Simulation summary

compound  space group  system  theory  remark  result
Ni(CH₂CHCH₂)(CH₂CHCH)* → Ni(CH₂CHCH₂)* + CH₂CHCH* over Ni-terminated δ-Ni₂Si (100) (b < a < c)  -  -  rev-vdW-DF2  this method missed its lab check; the saddle has no imaginary mode on a rigid slab  forward activation barrier from the adsorbed reactant 0.41 eV
a-SiO₂ slab with 4.1 surface OH per nm²  -  reaction O-H* + SiMe2(nOct)(NMe2) → O-SiMe2(nOct)* + HNMe2 (SiMe2(nOct)(NMe2) = (dimethylamino)dimethyl(octyl)silane), 2.90 nm² supercell  r²SCAN+rVV10  one patch of a glass that a learned potential made; the slab has a lower form  Si–O bond length of the newly formed bond in the product 1.67 Å
α-gallium(III) oxide  -  nickel substitutional on gallium, at the chemical-potential limit giving the lowest formation energy, Δμ(Ni) = -1.69 eV, Δμ(Ga) = -3.53 eV (elemental references)  r²SCAN with HSE06 band edges  a lower state may be missing; not checked against measurements  defect formation energy of the +3 charge state for EF at the valence band edge -0.70 eV
Ti(CH3C(CH3)O) adsorbed on Al-terminated Al3Ti(110)  -  -  rev-vdW-DF2  -  shortest adsorbate-surface Ti-Ti bond length 2.44 Å; shortest interfacial Ti–Al bond, adsorbate Ti to surface Al 2.71 Å; shortest interfacial C–Al bond, adsorbate C to surface Al 2.26 Å; shortest interfacial O–Al bond, adsorbate O to surface Al 1.92 Å; longest Ti–C bond in the adsorbed species 2.56 Å; maximum C–C bond distance in the adsorbate 1.53 Å
fluorine-passivated Si(100)-2×1 surface with one fluorine atom on each dimer atom  -  etch step (*Si)CF3 + HF(g) → *SiF + CHF3(g) (HF breaking the last C-Si back bond; once the site has reacted with 2 F2; C in place of the reacting Si atom), 1.18 nm² surface cell  rev-vdW-DF2//r²SCAN+rVV10  not checked against measurements; may include the relief of strain in an etched pit  ΔE (separated reactants → separated products) -1.35 eV; energy of reaction from infinitely separated reactants to surface-bound products prior to desorption -1.64 eV; desorption energy of the gas-phase product 0.29 eV
gas-phase dissociative attachment (e + Ru(CO)₃(NH₃) → NH₃ + Ru(CO)₃⁻)  -  -  PBE0-D3(BJ)//ωB97X-D3(BJ)  not checked against measurements  0 K thermochemical threshold energy -0.36 eV
tungsten  Im-3m, cubic  silver diffusion via vacancies, on the W sublattice, in a pair with one W vacancy  RPBE on r²SCAN geometries  the same calculation in r2SCAN missed its lab check on differences between solutes  activation energy of diffusion with equilibrium vacancies 4.38 eV; extrinsic diffusion activation energy (fixed vacancy concentration) 1.14 eV
Ru(0001) surface with a 1/4 ML p(2×2) oxygen adlayer in hcp hollow sites  -  reacted SnCl4 (split into Cl3Sn (on O and Ru) and Cl (on Ru)), surface concentration Γ = 0.99 nm⁻²  r²SCAN on r²SCAN+rVV10 geometries  other products may be lower  work function Φ of the adsorbate/substrate system 4.89 eV